Calculated properties

AgSnF5 in C2/c, CB electrons by r2SCAN + SOC => Seebeck coefficient at 900 K (doping 1e+18 per cm³) -554 μV/K, Seebeck coefficient at 900 K (doping 1e+19 per cm³) -357 μV/K, Seebeck coefficient at 900 K (doping 1e+20 per cm³) -172 μV/K
SnW2O8 in P2/c by r²SCAN => mean phonon frequency (Sn) 201 cm-1, mean phonon frequency (W) 199 cm-1, mean phonon frequency (O) 492 cm-1
Ba3CaGe2 in Ibam, electrons by HSE06 + SOC => Seebeck coefficient at 300 K (doping 1e+18 per cm³) -334 μV/K, Seebeck coefficient at 300 K (doping 1e+19 per cm³) -156 μV/K, Seebeck coefficient at 300 K (doping 1e+20 per cm³) -46 μV/K
BaTm2NiO5 in Immm, at 300 K by r2SCAN+U => frequency below which heat is carried (50%) 65 cm-1, frequency below which heat is carried (90%) 273 cm-1